Computed values

r²SCAN predicts that a Zn atom (bonded to 4 O at 1.92 to 2.01 Å) in low-density amorphous InGaZnO4 (4.75 g/cm³) (defect-free quenched configuration #8) (remark: such values missed their lab check; a learned potential made the glass) has a quadrupole coupling C_Q of ⁶⁷Zn of 32.9 MHz and a field-gradient asymmetry η of 0.63.